Computed values

Compound; Symmetry; Functional; Result
orthorhombic RbN3; Cmcm; r2SCAN+rVV10; "dn_avg/dP 30.31 10⁻³ per GPa; maximum stress-optic coefficient 83.8 per TPa; highest AO figure of merit for longitudinal acoustic waves 122.18 10⁻¹⁵ s³/kg; maximum n⁷p²/(ρv) for Brillouin scattering 1316.5 10⁻⁹ m² s/kg"
triclinic LiGeI3; P1; r2SCAN+rVV10; "dn_avg/dP 230.88 10⁻³ per GPa; maximum stress-optic coefficient 392.56 per TPa; highest AO figure of merit for longitudinal acoustic waves 6142.4 10⁻¹⁵ s³/kg; maximum n⁷p²/(ρv) for Brillouin scattering 28245 10⁻⁹ m² s/kg"
CsH2PO4; Fdd2; r2SCAN+rVV10; "dn_avg/dP 15.27 10⁻³ per GPa; highest AO figure of merit for longitudinal acoustic waves 12.01 10⁻¹⁵ s³/kg; maximum n⁷p²/(ρv) for Brillouin scattering 194.1 10⁻⁹ m² s/kg"
NaHCl2; C2/m; r2SCAN+rVV10; "dn_avg/dP 47.83 10⁻³ per GPa; maximum n⁷p²/(ρv) for Brillouin scattering 1164.6 10⁻⁹ m² s/kg"
trigonal NbTl3O4; P-3; r2SCAN; "dn_avg/dP 186.46 10⁻³ per GPa; maximum stress-optic coefficient 52.24 per TPa; maximum n⁷p²/(ρv) for Brillouin scattering 1225.2 10⁻⁹ m² s/kg"
CsBeBr3; R3m; r2SCAN; "dn_avg/dP 95.77 10⁻³ per GPa; maximum stress-optic coefficient 36.9 per TPa; highest AO figure of merit for longitudinal acoustic waves 219.59 10⁻¹⁵ s³/kg"
orthorhombic TcTlO4; Pnma; r2SCAN+rVV10; "dn_avg/dP 45.15 10⁻³ per GPa; maximum stress-optic coefficient 41.81 per TPa; highest AO figure of merit for longitudinal acoustic waves 111.3 10⁻¹⁵ s³/kg; maximum n⁷p²/(ρv) for Brillouin scattering 1168.8 10⁻⁹ m² s/kg"
β-Tl2TeO3; -; r2SCAN+rVV10; "dn_avg/dP 60.35 10⁻³ per GPa; maximum stress-optic coefficient 45.39 per TPa; highest AO figure of merit for longitudinal acoustic waves 292.56 10⁻¹⁵ s³/kg; maximum n⁷p²/(ρv) for Brillouin scattering 2333 10⁻⁹ m² s/kg"
monoclinic ZnCs2SiTe4; C2; r2SCAN+rVV10; "dn_avg/dP 110.38 10⁻³ per GPa; maximum stress-optic coefficient 86.72 per TPa; highest AO figure of merit for longitudinal acoustic waves 502.96 10⁻¹⁵ s³/kg; maximum n⁷p²/(ρv) for Brillouin scattering 2685 10⁻⁹ m² s/kg"
orthorhombic CsIBr2; Cmcm; r2SCAN+rVV10; "dn_avg/dP 58.50 10⁻³ per GPa; maximum n⁷p²/(ρv) for Brillouin scattering 2544 10⁻⁹ m² s/kg"
monoclinic Sr4Ba2N3H3; C2/m; r2SCAN+rVV10; "dn_avg/dP 20.53 10⁻³ per GPa; maximum stress-optic coefficient 27.89 per TPa; highest AO figure of merit for longitudinal acoustic waves 35.42 10⁻¹⁵ s³/kg; maximum n⁷p²/(ρv) for Brillouin scattering 1549 10⁻⁹ m² s/kg"
KCl3; Pbca; r2SCAN+rVV10; "dn_avg/dP 59.99 10⁻³ per GPa; highest AO figure of merit for longitudinal acoustic waves 131.49 10⁻¹⁵ s³/kg; maximum n⁷p²/(ρv) for Brillouin scattering 1803.3 10⁻⁹ m² s/kg"
tetragonal BiRaO2Br; I41/amd; r2SCAN+rVV10; "dn_avg/dP 20.66 10⁻³ per GPa; maximum stress-optic coefficient 11 per TPa; highest AO figure of merit for longitudinal acoustic waves 32.8 10⁻¹⁵ s³/kg; maximum n⁷p²/(ρv) for Brillouin scattering 362.6 10⁻⁹ m² s/kg"
RaZrS3; Pnma; r2SCAN+rVV10; "dn_avg/dP 11.04 10⁻³ per GPa; highest AO figure of merit for longitudinal acoustic waves 17.97 10⁻¹⁵ s³/kg; maximum n⁷p²/(ρv) for Brillouin scattering 1237.8 10⁻⁹ m² s/kg"
LiGaS2; I-42d; r2SCAN+rVV10; "dn_avg/dP 6.17 10⁻³ per GPa; maximum stress-optic coefficient 22.43 per TPa; highest AO figure of merit for longitudinal acoustic waves 3.00 10⁻¹⁵ s³/kg; maximum n⁷p²/(ρv) for Brillouin scattering 153 10⁻⁹ m² s/kg"
Cs6PdAu4H18; I4/mmm; r2SCAN+rVV10; "dn_avg/dP 71.56 10⁻³ per GPa; maximum stress-optic coefficient 138.4 per TPa; highest AO figure of merit for longitudinal acoustic waves 443.15 10⁻¹⁵ s³/kg; maximum n⁷p²/(ρv) for Brillouin scattering 1683.1 10⁻⁹ m² s/kg"
trigonal MoO3; P31c; r2SCAN+rVV10; "dn_avg/dP 22.59 10⁻³ per GPa; maximum stress-optic coefficient 90.02 per TPa; highest AO figure of merit for longitudinal acoustic waves 287.09 10⁻¹⁵ s³/kg; maximum n⁷p²/(ρv) for Brillouin scattering 1297 10⁻⁹ m² s/kg"
orthorhombic Tl3BH4Br2; Imm2; r2SCAN+rVV10; "dn_avg/dP 51.81 10⁻³ per GPa; maximum stress-optic coefficient 176 per TPa; highest AO figure of merit for longitudinal acoustic waves 196.82 10⁻¹⁵ s³/kg; maximum n⁷p²/(ρv) for Brillouin scattering 1983.5 10⁻⁹ m² s/kg"
monoclinic CaSbSe2I; C2/m; r2SCAN+rVV10; "dn_avg/dP 46.37 10⁻³ per GPa; maximum stress-optic coefficient 55.2 per TPa; highest AO figure of merit for longitudinal acoustic waves 142.69 10⁻¹⁵ s³/kg; maximum n⁷p²/(ρv) for Brillouin scattering 3094.3 10⁻⁹ m² s/kg"
tetragonal AlKTe2; I4/mcm; r2SCAN+rVV10; "dn_avg/dP 46.09 10⁻³ per GPa; maximum stress-optic coefficient 32.11 per TPa; highest AO figure of merit for longitudinal acoustic waves 69.6 10⁻¹⁵ s³/kg; maximum n⁷p²/(ρv) for Brillouin scattering 1365.8 10⁻⁹ m² s/kg"
B1 CaTe; -; r2SCAN+rVV10; "dn_avg/dP 15.32 10⁻³ per GPa; maximum stress-optic coefficient 9.59 per TPa; highest AO figure of merit for longitudinal acoustic waves 10.5 10⁻¹⁵ s³/kg; maximum n⁷p²/(ρv) for Brillouin scattering 446.3 10⁻⁹ m² s/kg"
tetragonal PdRb3H3; P4/mmm; r2SCAN+rVV10; "dn_avg/dP 30.44 10⁻³ per GPa; maximum stress-optic coefficient 89.8 per TPa; highest AO figure of merit for longitudinal acoustic waves 93.06 10⁻¹⁵ s³/kg; maximum n⁷p²/(ρv) for Brillouin scattering 480.9 10⁻⁹ m² s/kg"
cubic BiK3S3; P213; PBEsol; "dn_avg/dP 68.86 10⁻³ per GPa; maximum stress-optic coefficient 36.06 per TPa; highest AO figure of merit for longitudinal acoustic waves 117.94 10⁻¹⁵ s³/kg; maximum n⁷p²/(ρv) for Brillouin scattering 913.3 10⁻⁹ m² s/kg"
orthorhombic AlLiCs2As2; Ibam; r2SCAN+rVV10; "dn_avg/dP 24.10 10⁻³ per GPa; maximum stress-optic coefficient 25.48 per TPa; highest AO figure of merit for longitudinal acoustic waves 44.8 10⁻¹⁵ s³/kg; maximum n⁷p²/(ρv) for Brillouin scattering 622.4 10⁻⁹ m² s/kg"
hexagonal SrNaP; P-62m; r2SCAN+rVV10; "dn_avg/dP -3.35 10⁻³ per GPa; maximum stress-optic coefficient 9.62 per TPa; highest AO figure of merit for longitudinal acoustic waves 2.27 10⁻¹⁵ s³/kg; maximum n⁷p²/(ρv) for Brillouin scattering 16.0 10⁻⁹ m² s/kg"
rhombohedral ScAu3Cl6; R-3; r2SCAN+rVV10; "dn_avg/dP 65.43 10⁻³ per GPa; maximum stress-optic coefficient 53.7 per TPa; highest AO figure of merit for longitudinal acoustic waves 253.85 10⁻¹⁵ s³/kg; maximum n⁷p²/(ρv) for Brillouin scattering 1231.2 10⁻⁹ m² s/kg"
monoclinic W2BiRbO8; C2/c; r2SCAN+rVV10; "dn_avg/dP 7.05 10⁻³ per GPa; maximum stress-optic coefficient 6.73 per TPa; highest AO figure of merit for longitudinal acoustic waves 11.8 10⁻¹⁵ s³/kg; maximum n⁷p²/(ρv) for Brillouin scattering 319.4 10⁻⁹ m² s/kg"
K2NiF4-type MgRb2F4; -; r2SCAN; "dn_avg/dP 5.94 10⁻³ per GPa; maximum stress-optic coefficient 1.01 per TPa; highest AO figure of merit for longitudinal acoustic waves 1.51 10⁻¹⁵ s³/kg; maximum n⁷p²/(ρv) for Brillouin scattering 30.3 10⁻⁹ m² s/kg"
hexagonal BeLiP; P63mc; r2SCAN+rVV10; "dn_avg/dP 2.54 10⁻³ per GPa; maximum stress-optic coefficient 21.84 per TPa; highest AO figure of merit for longitudinal acoustic waves 9.17 10⁻¹⁵ s³/kg; maximum n⁷p²/(ρv) for Brillouin scattering 910 10⁻⁹ m² s/kg"
orthorhombic BiSrS2Br; Pnma; r2SCAN+rVV10; "dn_avg/dP 27.82 10⁻³ per GPa; maximum stress-optic coefficient 34.2 per TPa; highest AO figure of merit for longitudinal acoustic waves 38.88 10⁻¹⁵ s³/kg; maximum n⁷p²/(ρv) for Brillouin scattering 1076.5 10⁻⁹ m² s/kg"
monoclinic CuSrTeF; P21/m; r2SCAN; "dn_avg/dP 5.07 10⁻³ per GPa; maximum stress-optic coefficient 21.8 per TPa; highest AO figure of merit for longitudinal acoustic waves 8.19 10⁻¹⁵ s³/kg"
sphalerite ZnTe; -; r2SCAN; "dn_avg/dP -4.86 10⁻³ per GPa; maximum stress-optic coefficient 31.27 per TPa; highest AO figure of merit for longitudinal acoustic waves 13.3 10⁻¹⁵ s³/kg"